{"formula": "freestanding InSe monolayer with one Se atom replaced by CO", "xc": "HSE", "remark": "the same atoms are lower as another defect; a lower bound, as the guest's own compounds aren't counted; not checked against measurements", "formation energy when neutral (In-rich, with C from graphite and O from O2 gas) [eV]": 0.76, "formation energy when neutral (Se-rich, with C from graphite and O from O2 gas) [eV]": 2.05}
{"formula": "interstitial sulfur embedded within a suspended 2H-phase MoS2 monolayer subjected to 4% equibiaxial tension", "xc": "r²SCAN+rVV10", "remark": "the same atoms are lower as another defect; not checked against measurements", "formation energy when neutral (from α-S) [eV]": 4.35, "formation energy when neutral (Mo-rich) [eV]": 5.67, "formation energy when neutral (S-rich) [eV]": 4.35}